DFT results

Compound & Space group & System & Theory & Result & experimental value \\
\hline
FeSi-type ruthenium monosilicide & - & - & PBE & E_form -0.63 eV per atom & RuSi (phase not stated): formation enthalpy = -84.5 kJ/mol, or -0.438 eV/atom (298 K) \\
Mg14GaSb & P-6m2 & - & PBE & E_form -0.04 eV per atom & - \\
hafnium mononitride (HfN) & P63/mmc & - & LDA & E_form -2.39 eV per atom & HfN (Fm-3m): formation enthalpy = -369.3 kJ/mol, or -1.914 eV/atom (298 K) \\
CsLaAu4O8 & I-4 & - & HSE06@PBE & theoretical band gap E_g 2.94 eV & - \\
L12-ordered CuAu3 & - & - & WC & lowest zone-center optical phonon frequency (negative if imaginary) 95.29 cm-1 & - \\
MnFePd6 & Fm-3m & +3% isotropic strain within the (001) plane & PBEsol & net magnetic moment μ 1.11 μ_B/atom & - \\
Nb5C6 & P63/mcm & - & SevenNet-l3i5 (machine-learned potential) & E_form -0.04 eV per atom & - \\
ordered PbS0.2Te0.8 & I4/mmm & - & r2SCAN & theoretical band gap E_g 0.72 eV & - \\